Crystal; Symmetry; Case; Method; Remark; Result
F-doped InGaZnO4 (R3m, 1.56% of O sites, 7.7×10²⁰ cm⁻³); -; crystal with Ga and Zn in separate layers, periodic array of neutral dopants, site beside 1 Ga and 3 Zn, at the undoped r2SCAN lattice, site symmetry 3m, no spin-orbit coupling; DFT-r2SCAN; "not checked against measurements; another form is close in energy, and other methods may prefer it"; "VBM energy of the doped crystal relative to the pristine VBM, after alignment at the host cores -0.053 eV; Bloch character retained by the valence band edge 90 %; projection of the VBM state onto F 0.2 %; energy shift of the bottom of the conduction band on doping, with the cores of the host atoms lined up -0.048 eV; spectral weight retained by the conduction band edge 99 %; F character of the CBM 0.2 %"
monoclinic HfO2; P21/c; Al on Hf's site, charge +1, no free-carrier scattering, 1e20 defects/cm³, averaged over directions; PBEsol (partly with r2SCAN force constants) + T-matrix and Boltzmann transport; "the same calculation in r2SCAN missed its lab check on dopants that give free carriers; the defect's scattering is probably a little low; the host's anharmonic force constants fit less well than usual; rough, as a distortion around the defect is nearly unstable"; "200 K lattice thermal conductivity 12.7 W/(m·K); 400 K lattice thermal conductivity 7.27 W/(m·K); 600 K lattice thermal conductivity 5.29 W/(m·K)"
amorphous In-Ga-Zn oxide (In:Ga:Zn = 1:2:1); -; "O atom (bonded to 2 In and 2 Zn; 3.90 Å from the defect) at an O vacancy holding two H (charge 0; as two H on metals; the missing O was bonded to 1 In, 2 Ga and 1 Zn; nearest metals Zn at 1.9 Å, Ga at 2.0 Å, In at 2.2 Å, Ga at 3.0 Å and Ga at 3.2 Å)"; DFT-r2SCAN; "such values missed their lab check; a learned potential made the glass; includes a lasting rearrangement of the glass"; "¹⁷O quadrupole coupling constant (C_Q) -1.75 MHz; asymmetry parameter of the nuclear quadrupole interaction 0.17"
amorphous InGaZnO4 generated with a cooling rate of 3 K/ps; -; "Ga atom (neighbours O at 1.81, 1.85 and 1.94 Å; nearest metal Zn at 2.99 Å; 1.82 Å from the defect) with the most spin in its sphere at an O vacancy (charge +1; the missing O was bonded to 1 In, 1 Ga and 2 Zn; nearest metals Ga at 1.8 Å, Zn at 2.1 Å, Zn at 2.5 Å, In at 2.6 Å and Ga at 3.5 Å)"; HSE06 on r2SCAN geometries; "not checked against measurements; a learned potential made the glass; it may ionize in a larger cell; this method's Ga and In couplings were 30 to 70% too small in two measured radicals; the isotropic part lacks core polarization; this form is never the stable one in HSE06"; "A_iso(⁶⁹Ga) 1422 MHz; smallest-magnitude principal component of the ⁶⁹Ga HFC tensor 1366 MHz; ⁶⁹Ga hyperfine principal value (intermediate in magnitude) 1369 MHz; largest-magnitude principal value of the ⁶⁹Ga hyperfine tensor 1532 MHz"